Simulation summary

compound; case; method; remark; result
amorphous Al2O3 with 7.2 OH/nm²; "Mo(CO)6 adsorbed on a full inhibitor layer of butylphosphonic acid (bound by BuPO3H2 + OH* → PC4H10O3* + H2O; 5.4 per nm²), surface cell area 1.11 nm²"; r²SCAN+rVV10; "one patch of a glass that a learned potential made; the reference layer relaxed to a lower form; the slab has a lower form"; "shortest oxygen–hydrogen distance, from the molecule to an inhibitor 2.62 Å; z-position of the precursor Mo relative to the top heavy atom of the undisturbed layer 0.9 Å; net Bader charge of the adsorbed molecule -0.02 e"
clean ruthenium (0001) surface; "RuO4 adsorbed on a full inhibitor layer of acetic acid (bound by AcOH → C2H3O2* + ½ H2; 7.6 per nm²), surface cell area 1.57 nm²"; r²SCAN+rVV10; the adsorbed precursor is ionized, so this holds only at about one per cell; "shortest oxygen–hydrogen distance, from the molecule to an inhibitor 2.40 Å; z-position of the precursor Ru relative to the top heavy atom of the undisturbed layer 3.1 Å; net Bader charge of the adsorbed molecule -0.58 e"
clean tungsten (110) surface; "Mo(CO)6 adsorbed on a full inhibitor layer of 1,3-dimethylimidazol-2-ylidene (bound by IMe → C5H7N2* + ½ H2; 3.4 per nm²), surface cell area 1.48 nm²"; r²SCAN+rVV10; -; "shortest oxygen–hydrogen distance, from the molecule to an inhibitor 2.38 Å; z-position of the precursor Mo relative to the top heavy atom of the undisturbed layer 2.3 Å; net Bader charge of the adsorbed molecule -0.29 e"
amorphous Si3N4 with 4.3 NH2 and 4.3 NH per nm²; "RuO4 adsorbed on a full inhibitor layer of butyltrihydroxysilane (bound by Si(nBu)(OH)3 + NH2* → SiC4H11O3* + NH3; 3.4 per nm²), less one molecule per cell,, 1.16 nm² cell"; r²SCAN+rVV10; "one patch of a glass that a learned potential made; the reference layer relaxed to a lower form; the slab has a lower form"; "shortest oxygen–hydrogen distance, from the molecule to an inhibitor 2.26 Å; z-position of the precursor Ru relative to the top heavy atom of the undisturbed layer -3.1 Å; net Bader charge of the adsorbed molecule -0.10 e"
amorphous HfO2 with 6.7 OH per nm²; "MoO2Cl2 adsorbed on a full inhibitor layer of butylphosphonic acid (bound by BuPO3H2 + OH* → PC4H10O3* + H2O; 3.3 per nm²), 1.19 nm² cell"; r²SCAN+rVV10; "one patch of a glass that a learned potential made; the reference layer relaxed to a lower form"; "shortest oxygen–hydrogen distance, from the molecule to an inhibitor 2.00 Å; shortest molybdenum–oxygen distance, from the molecule to an inhibitor 2.16 Å; z-position of the precursor Mo relative to the top heavy atom of the undisturbed layer -1.2 Å; net Bader charge of the adsorbed molecule -0.13 e"
clean molybdenum (110) surface; "tricarbonyl(cycloheptatriene)molybdenum adsorbed on a full inhibitor layer of (dimethylamino)trimethylsilane (bound by SiMe3(NMe2) → SiC5H14N* + ½ H2; 2.0 per nm²), surface cell area 1.54 nm²"; r²SCAN+rVV10; it binds more strongly between the inhibitors; "shortest oxygen–hydrogen distance, from the molecule to an inhibitor 2.42 Å; z-position of the precursor Mo relative to the top heavy atom of the undisturbed layer 2.1 Å; net Bader charge of the adsorbed molecule -0.22 e"